Computed values

PBEsol predicts that orthorhombic GaAl₃As₄ [Pmm2, no. 25] has a bulk modulus of 72 GPa. PET-OMat-S (machine-learned potential) gives cubic iron [Fm3̄m, no. 225] a bulk modulus of 108 GPa. When Fe (bcc, Im-3m) is measured, the bulk modulus is 169.8 GPa.